We ran ωB97M-V//ωB97X-D3(BJ) on gaseous InH(NEt2) (name: (diethylamido)hydridoindium) and found that its In 5p contribution to the orbital from which the electron is removed in vertical ionisation is 40 %, its In 5s contribution to the orbital from which the electron is removed in vertical ionisation is 28 %, its H 1s contribution to the orbital from which the electron is removed in vertical ionisation is 15 %, its N 2p contribution to the orbital from which the electron is removed in vertical ionisation is 6 %, its proportion of the orbital vacated on vertical ionisation lying outside the occupied shells of the free atoms is 7 % and its root-mean-square orbital radius r$_{rms}$ of the electron removed by vertical ionization is 1.9 Å.
When gaseous InH(OMe) (name: hydrido(methoxo)indium) is calculated with ωB97M-V//ωB97X-D3(BJ), the In 5p contribution to the orbital from which the electron is removed in vertical ionisation is 32 %, the In 5s contribution to the orbital from which the electron is removed in vertical ionisation is 31 %, the H 1s contribution to the orbital from which the electron is removed in vertical ionisation is 16 %, the O 2p contribution to the orbital from which the electron is removed in vertical ionisation is 14 %, the proportion of the orbital vacated on vertical ionisation lying outside the occupied shells of the free atoms is 7 % and the root-mean-square orbital radius r$_{rms}$ of the electron removed by vertical ionization is 1.9 Å.
When gaseous InMe(NiPr2) (name: (diisopropylamido)(methyl)indium) is calculated with ωB97M-V//ωB97X-D3(BJ), the In 5p contribution to the orbital from which the electron is removed in vertical ionisation is 35 %, the In 5s contribution to the orbital from which the electron is removed in vertical ionisation is 29 %, the C 2p contribution to the orbital from which the electron is removed in vertical ionisation is 16 %, the N 2p contribution to the orbital from which the electron is removed in vertical ionisation is 7 %, the proportion of the orbital vacated on vertical ionisation lying outside the occupied shells of the free atoms is 6 % and the root-mean-square orbital radius r$_{rms}$ of the electron removed by vertical ionization is 2.0 Å.
When gaseous InHBr (name: bromohydridoindium) is calculated with ωB97M-V//ωB97X-D3(BJ), the In 5p contribution to the orbital from which the electron is removed in vertical ionisation is 31 %, the In 5s contribution to the orbital from which the electron is removed in vertical ionisation is 30 %, the Br 4p contribution to the orbital from which the electron is removed in vertical ionisation is 17 %, the H 1s contribution to the orbital from which the electron is removed in vertical ionisation is 16 %, the proportion of the orbital vacated on vertical ionisation lying outside the occupied shells of the free atoms is 7 % and the root-mean-square orbital radius r$_{rms}$ of the electron removed by vertical ionization is 2.0 Å.
We ran ωB97M-V//ωB97X-D3(BJ) on gaseous InHEt (name: ethylhydridoindium) and found that its In 5p contribution to the orbital from which the electron is removed in vertical ionisation is 44 %, its In 5s contribution to the orbital from which the electron is removed in vertical ionisation is 23 %, its C 2p contribution to the orbital from which the electron is removed in vertical ionisation is 14 %, its H 1s contribution to the orbital from which the electron is removed in vertical ionisation is 11 %, its proportion of the orbital vacated on vertical ionisation lying outside the occupied shells of the free atoms is 7 % and its root-mean-square orbital radius r$_{rms}$ of the electron removed by vertical ionization is 1.9 Å.
We ran ωB97M-V//ωB97X-D3(BJ) on gaseous InMe(NH2) (name: amido(methyl)indium) and found that its In 5p contribution to the orbital from which the electron is removed in vertical ionisation is 33 %, its In 5s contribution to the orbital from which the electron is removed in vertical ionisation is 32 %, its C 2p contribution to the orbital from which the electron is removed in vertical ionisation is 15 %, its N 2p contribution to the orbital from which the electron is removed in vertical ionisation is 6 %, its proportion of the orbital vacated on vertical ionisation lying outside the occupied shells of the free atoms is 7 % and its root-mean-square orbital radius r$_{rms}$ of the electron removed by vertical ionization is 1.9 Å.